First-principles data

RPBE//PBE0-D3(BJ) predicts that the gas-phase reaction SiH3CH3 → SiHCH3 + H2 (remark: not checked against measurements) has a reaction enthalpy at 298 K of 217.8 kJ mol⁻¹.

BEEF-vdW + harmonic transition-state theory on rescaled rev-vdW-DF2 geometries and vibrations gives outward diffusion of H at the Si-terminated TaSi2(10-12) surface (1.0 H atoms/nm², from its most stable site up to 2.15 Å deep to that on the surface, no tunneling) (remark: not checked against measurements) a rate constant at 200 °C expressed as log₁₀(k/s⁻¹) of 12.2, a rate constant at 300 °C expressed as log₁₀(k/s⁻¹) of 12.4 and a rate constant at 400 °C expressed as log₁₀(k/s⁻¹) of 12.5.

PBEsol on HSE06 geometries gives an Al monovacancy (V(Al)) in α-alumina (charge +1, spin 1, about C1 symmetry, nucleus: O with 4 Al at 1.86 to 2.07 Å, 2.28 Å from the atom with the most spin) (remark: the state is in doubt) a ¹⁷O isotropic hyperfine coupling constant of -12.6 MHz, a ¹⁷O dipolar hyperfine coupling T (A∥ = a_iso + 2T) of -13.3 MHz, an oxygen-17 quadrupole coupling constant (QCC) of 3.36 MHz and a Voronoi spin population of the atom of 0.163 electrons.

r2SCAN+rVV10 + harmonic transition-state theory on rescaled rev-vdW-DF2 geometries and vibrations predicts that near-surface N out-diffusion in Ru(0001) (N coverage 5.2 nm⁻² (3 per cell), least strongly bound atom, lowest-energy site at depth 2.15–4.3 Å → lowest-energy subsurface site at depth ≤ 2.15 Å, others stay on the surface) (remark: not checked against measurements) has a rate constant at 200 °C expressed as log₁₀(k/s⁻¹) of -2.0, a rate constant at 300 °C expressed as log₁₀(k/s⁻¹) of 0.6 and a rate constant at 400 °C expressed as log₁₀(k/s⁻¹) of 2.4.